Compound; Symmetry; Case; Theory; Result
tetragonal Ba₃ZrO₅; No. 123; species: CO2; DFT (r2SCAN); "negative of the reaction energy for CO₂ uptake 2.85 eV per molecule; relative mass taken up as CO₂ in the first step 7.5 %"
Eu3O4Br; P4/mmm; -; a learned potential, on slabs that it relaxed and DFT didn't; "average surface energy of the equilibrium crystal shape from slabs relaxed with a machine-learned potential rather than DFT 0.62 J m⁻²; percentage area of the dominant form in the equilibrium habit, from slabs optimised with a machine-learned interatomic potential and not DFT 49 %; equilibrium crystal shape (ECS) flatness (slabs relaxed by ML potential, not DFT) 2.42; elongation of the Wulff construction from slabs optimized with a machine learning interatomic potential but not with DFT 1; sphericity of the equilibrium crystal shape from slabs relaxed with a machine-learning potential rather than DFT 0.81"
BiCdO2Cl; Cmcm; -; r²SCAN+rVV10; "separation ΔE between the top valence band and the next lower band at the hole band edge 0.28 eV; smallest splitting between the lowest and next conduction bands near the conduction band minimum 1.02 eV; minimum splitting between the top two valence bands near the VBM 0.21 eV"
Nb5Ge3B; P63/mcm; -; DFT (r2SCAN); "density ρ 8.33 g/cm³; energy relative to competing phases -9 meV per atom; cohesive energy (E_coh) 6.19 eV per atom; total density of states (TDOS) at EF 0.49 per eV per atom"
tetragonal AgCuAl₂Te₄(001) surface; No. 121; -; HSE06, with the vacuum from r²SCAN+rVV10; "E_vac − E_VBM (HSE06) 5.75 eV; HSE06 electron affinity of the most stable surface 4.10 eV"
rhombohedral Ba₄Ca₂Al₉; No. 166; hydrogen interstitial (Hᵢ); DFT (r2SCAN); "binding energy for single-H insertion 0.64 eV; relaxation volume of one H interstitial -4.1 Å³; change in total magnetic moment of the cell on adding one H atom 0.00 Bohr magnetons"
B1 LuSe(100) surface; -; -; DFT-PBE; work function Φ 2.98 eV
NbRh2; Pnma; -; DFT-PBE; net magnetic moment μ 0.00 Bohr magnetons per atom
cubic TaPtSn; No. 216; -; DFT (r2SCAN); "density ρ 13.40 g/cm³; cohesive energy (E_coh) 5.91 eV per atom; total density of states (TDOS) at EF 1.067 per eV per atom"
ZnAl8As9; Imm2; -; DFT (r2SCAN); ΔHf -0.55 eV per atom
UTiO5; P2221; -; r²SCAN+rVV10; "density ρ 6.56 g/cm³; energy relative to competing phases 121 meV per atom; cohesive energy (E_coh) 6.79 eV per atom"
cubic Nb₃WC₄; No. 221; -; DFT (r2SCAN); net magnetic moment μ 0.00 Bohr magnetons per atom
tetragonal NaLiS; No. 129; -; r²SCAN+U ΔSCF (by force constants at a structure that a learned potential relaxed and DFT didn't); luminescence bandwidth of divalent europium at 300 K 192 meV
cubic Li₂PtAs(331) surface; No. 216; -; r²SCAN+rVV10; surface energy 0.82 J m⁻²
ScInS3; I41/amd; -; DFT (r2SCAN); ΔHf -1.45 eV per atom
H/Ge₃/Cl with 1% tensile strain and hole doping of 1.65×10¹³ cm⁻²; -; -; VASP (PBE, rigid bands); electric-field-induced change in Eg -65 meV